Calculated properties

LaCu3Ge2 (P6_3/mmc), Ge-site Ga (Ga_Ge), 1-in-12 replacement
functional: r²SCAN
density of states N(E) averaged over approximately E_F ± 0.4 eV: 0.388 states/eV per atom

Sc3Rh2Pt (P4/mmm)
functional: r²SCAN
density of states N(E) averaged over approximately E_F ± 0.4 eV: 0.462 states/eV per atom

Sc3Ni7B2 (C2/m), neutral N interstitial, 36-atom cell
functional: LDA
density of states N(E) averaged over approximately E_F ± 0.4 eV: 0.565 states/eV per atom

La2FeGe4 (Amm2)
functional: r²SCAN
density of states N(E) averaged over approximately E_F ± 0.4 eV: 0.447 states/eV per atom
DOS spin polarization near E_F: -23.81 %
largest atomic spin magnetic moment: 2.448 μB

Hf3Te2 (I4/mmm), Te-site I (I_Te), 1-in-10 replacement
functional: HSEsol
density of states N(E) averaged over approximately E_F ± 0.4 eV: 0.390 states/eV per atom

Y2Pt9Sb (P4/mmm)
functional: TM
density of states N(E) averaged over approximately E_F ± 0.4 eV: 0.507 states/eV per atom

Ti8C4O3 (C2/m), C-site Ge (Ge_C) (site 3 of 3), 1-in-8 replacement
functional: HSEsol
density of states N(E) averaged over approximately E_F ± 0.4 eV: 0.327 states/eV per atom

Ti4N3 (Cmmm), Ti-site W (W_Ti) (5-fold site), 1-in-16 replacement
functional: BEEF-vdW
density of states N(E) averaged over approximately E_F ± 0.4 eV: 0.515 states/eV per atom

Pd3Au2In2Sn (R3m), Pd-site Pt (Pt_Pd) (next to 4 Au, 4 In and 3 Pd), x_Pt = 8.33%
functional: r²SCAN
density of states N(E) averaged over approximately E_F ± 0.4 eV: 0.334 states/eV per atom

RhPt5 (P4/mmm), Pt-site Cu (Cu_Pt) (site 3 of 3), 1-in-45 replacement
functional: r²SCAN
density of states N(E) averaged over approximately E_F ± 0.4 eV: 1.419 states/eV per atom

Hf5ZrC3N3 (Amm2), neutral C on the N site (C_N) (next to 5 Hf and 1 Zr), 24-site supercell
functional: optB88-vdW
density of states N(E) averaged over approximately E_F ± 0.4 eV: 0.203 states/eV per atom

Ca2RhPdSn4 (Amm2)
functional: AM05
density of states N(E) averaged over approximately E_F ± 0.4 eV: 0.378 states/eV per atom

RhCuSe4 (P2/m)
functional: WC
density of states N(E) averaged over approximately E_F ± 0.4 eV: 0.292 states/eV per atom

ScRu2CoGa4 (R-3m)
functional: HSE06
density of states N(E) averaged over approximately E_F ± 0.4 eV: 0.256 states/eV per atom

Ti6AuGa5 (Immm)
functional: GGA-PBEsol
density of states N(E) averaged over approximately E_F ± 0.4 eV: 0.839 states/eV per atom
Voigt–Reuss–Hill shear modulus: 64.65 GPa
Young's modulus (Voigt–Reuss–Hill average): 167.3 GPa
Poisson's ratio from the Hill-averaged bulk and shear moduli: 0.294
aggregate compressional wave velocity V_P: 5.424 km s⁻¹
transverse sound velocity v_t of the polycrystalline aggregate: 2.929 km s⁻¹

Rb2WClBr5 (I4mm)
functional: HSE06
density of states N(E) averaged over approximately E_F ± 0.4 eV: 0.314 states/eV per atom

RuIn2 (P4/mmm), neutral Ru vacancy (V_Ru), 24-site supercell
functional: r²SCAN
density of states N(E) averaged over approximately E_F ± 0.4 eV: 0.455 states/eV per atom

HfWMo2Si8 (Cmmm), neutral Si vacancy (V_Si) (next to 1 Hf, 4 Mo and 5 Si), 24-site supercell
functional: GGA-PBEsol
density of states N(E) averaged over approximately E_F ± 0.4 eV: 0.410 states/eV per atom

RuRh2NiAl4 (Amm2), neutral Ni on the Rh site (Ni_Rh) (site 1 of 2), 32-site supercell
functional: HSE06
density of states N(E) averaged over approximately E_F ± 0.4 eV: 0.250 states/eV per atom

Ge3SiC (Cm), C-site N (N_C) (next to 3 Ge and 1 Si), 1-in-6 replacement
functional: HSE12
density of states N(E) averaged over approximately E_F ± 0.4 eV: 0.077 states/eV per atom

Zr4PN2 (Cmcm), neutral interstitial He atom (He_i), 28-site supercell
functional: HSE06
density of states N(E) averaged over approximately E_F ± 0.4 eV: 0.346 states/eV per atom

Ga4N2PAs (Cm)
functional: optPBE-vdW
density of states N(E) averaged over approximately E_F ± 0.4 eV: 0.097 states/eV per atom

Ti4RuCoCu2 (P4mm), neutral Co on the Ti site (Co_Ti) (next to 1 Co, 5 Cu and 8 Ti), 32-site supercell
functional: GGA-PBEsol
density of states N(E) averaged over approximately E_F ± 0.4 eV: 0.944 states/eV per atom
DOS spin polarization near E_F: -7.54 %
total spin magnetic moment of the cell: 2.961 μB
largest atomic spin magnetic moment: 1.233 μB

Sc2AgGa (P4/mmm)
functional: LDA
density of states N(E) averaged over approximately E_F ± 0.4 eV: 0.801 states/eV per atom